First-principles data

Formula; Space group; System; Method; Result
CuSbTe; C2/c, No. 15; on the lattice of AuSbTe; B3PW91; computed direct gap Eg,dir 1.146 eV
Ni-In-Sn compound Ni3InSn2; P6/mmm, No. 191; -3% biaxial strain in the (0001) plane; GGA-PBEsol; lowest zone-center optical phonon frequency (negative if imaginary) 77.00 cm⁻¹